{"formula": "the gas-phase dissociative ionization e⁻ + Ti(OH)4 → Ti(OH)3 + OH⁺ + 2 e⁻", "xc": "B2GP-PLYP-D3(BJ)//ωB97X-D3(BJ)", "remark": "not checked against measurements", "E_th (thermochemical, 0 K) [eV]": 17.45}
{"formula": "O⁻ + MoOCl2(AsH3)⁺ ion-pair channel of gas-phase MoO2Cl2(AsH3) under electron impact", "xc": "PBE0-D3(BJ)//ωB97X-D3(BJ)", "remark": "not checked against measurements", "E_th (thermochemical, 0 K) [eV]": 11.42}
{"formula": "V(SH)3⁻ formation through loss of neutral SH in DEA to gaseous V(SH)4", "xc": "PBE0-D3(BJ)//ωB97X-D3(BJ)", "remark": "not checked against measurements", "E_th (thermochemical, 0 K) [eV]": 0.17}
{"formula": "Br⁻ + Hf channel in DEA to gaseous HfBr", "xc": "B2GP-PLYP-D3(BJ)//ωB97X-D3(BJ)", "remark": "not checked against measurements; spin-contaminated; an atom's spin-orbit lowering may be too small", "E_th (thermochemical, 0 K) [eV]": 1.17}